Computed values

- VTaNbC3 (P3m1), Hf substituting for Nb, 1 in 4: DFT (PBEsol) (remark: doubtful: the cells may differ in a second way, such as a distortion that only some of them made, so their differences needn't come from the stated change) substitutional energy -0.73 eV
- SiGe$_5$N$_8$ (#6), oxygen substitutional on nitrogen (site 1 of 8), 1 out of 16: DFT (PBEsol) substitutional energy -0.43 eV
- WSeTe (P63mc), Sb substituting for Se, 1 in 8: PBE+D3(BJ) substitutional energy 1.90 eV
- SnSSe (#10), tellurium substitutional on selenium, 1 out of 8: PET-OMat-S+D3(BJ) (machine-learned potential) substitutional energy 0.54 eV
- filled skutterudite LaFe$_4$P$_{12}$, arsenic substitutional on phosphorus, 1 out of 24: DFT (PBE) substitutional energy 0.54 eV
- Zr$_4$C$_3$N (#221), fluorine substitutional on carbon, 1 out of 12: SevenNet-l3i5 (machine-learned potential) substitutional energy -2.95 eV
- KAlF4 (I-4m2), Pb substituting for K, 1 in 8: PET-OMat-S (machine-learned potential) substitutional energy 3.35 eV
- GaAl$_3$B$_2$N$_6$ (#8), lead substitutional on aluminum (site 3 of 3), 1 out of 9: DFT (PBE) (remark: doubtful: it includes the strain energy of another functional's geometry) substitutional energy 7.27 eV
- VCoSi (I-4m2), Nb substituting for V, under -1% of biaxial strain in the (001) plane (on the ordered crystal's own axes), 1 in 8: DFT (PBE) (remark: doubtful: it includes the strain energy of another functional's geometry) substitutional energy 0.11 eV
- willemite-II Si$_3$N$_4$, aluminum substitutional on silicon, 1 out of 12: DFT (PBEsol) substitutional energy 1.16 eV
- In$_2$GaAlSb$_4$ (#160), silicon substitutional on gallium, 1 out of 4: PET-OMat-S (machine-learned potential) substitutional energy 1.05 eV
- FeB-type TiSi (Pnma), Hf substituting for Ti, 1 in 16: PET-OMat-S (machine-learned potential) substitutional energy 0.06 eV
- AgCuAl$_6$ (#47), zinc substitutional on copper, 1 out of 4: SCAN (remark: doubtful: it includes the strain energy of another functional's geometry) substitutional energy 0.37 eV
- BiSbTe2 (P3m1), In substituting for Sb (site 3 of 3), 1 in 9: DFT (PBE) (remark: doubtful: it includes the strain energy of another functional's geometry) substitutional energy 0.37 eV
- MoSSe (Cm), I substituting for S (site 4 of 4), 1 in 8: rev-vdW-DF2 (remark: doubtful: it includes the strain energy of another functional's geometry) substitutional energy 2.01 eV
- Pb$_6$SSe$_3$Te$_2$ (#156), indium substitutional on lead (site 6 of 6), 1 out of 18: AM05 (remark: doubtful: it includes the strain energy of another functional's geometry) substitutional energy 0.59 eV
- PtTe (R-3m), Sb substituting for Te, under +1% of biaxial strain in the (0001) plane, 1 in 14: DFT (PBEsol) substitutional energy 0.16 eV
- GeSi2 (P1), Sb substituting for Ge (next to 1 Ge and 3 Si), 1 in 8: DFT (PBEsol) (remark: doubtful) substitutional energy 0.88 eV
- AgAlS$_2$ (#156), cadmium substitutional on aluminum, 1 out of 9: r2SCAN+D3(BJ)-ATM substitutional energy 2.78 eV
- ZrTiSi$_4$ (#22), hafnium substitutional on zirconium, 1 out of 6: DFT (PBE) substitutional energy 0.12 eV
- IrCu$_2$Al$_3$ (#12), zinc substitutional on aluminum (14-fold site), 1 out of 12: r2SCAN meta-GGA (remark: doubtful: it includes the strain energy of another functional's geometry) substitutional energy 0.34 eV
- ZrSnS$_3$Se (#156), antimony substitutional on selenium, 1 out of 4: r2SCAN+D3(BJ) substitutional energy 1.90 eV
- LaNiBN (#129), zinc substitutional on nickel, 1 out of 8: PET-OMat-S (machine-learned potential) substitutional energy 0.86 eV
- GaN, boron substitutional on gallium, 1 out of 18: WC (remark: doubtful: it includes the strain energy of another functional's geometry) substitutional energy 0.23 eV